Simulation summary

dimer-reconstructed Ge(100)-(2×1) surface, each dimer atom capped by one H, after uptake of 1.6 HF nm⁻², 1.28 nm^2 surface supercell by r2SCAN+rVV10 (remark: a rebuilt layer, which a real surface needn't reach; from a provisional projection) -> ⟨ICOHP⟩ of H–Ge bonds, added H bound to 1 Ge -5.94 eV, avg. H-Ge bond order from ICOBI, added H on 1 Ge 0.94